Calculations on Ca2PtPdPb4 in Amm2 with r2SCAN yield a formation energy of -0.58 eV/atom.

Calculations on LaZn2SbAs in No. 129 with PBEsol yield a lowest optical phonon at the zone centre (negative if imaginary) of 18.79 cm⁻¹.

Calculations on perovskite thallium manganese trifluoride with AM05 yield a magnetic moment of 0.00 μB/atom.

With r2SCAN0, we obtain for MgPb3S2SeTe in No. 107 (under uniaxial strain of +1.6% in the [110] direction) a theoretical smallest direct gap of 2.078 eV and a median energy of the optical transitions of 4.557 eV.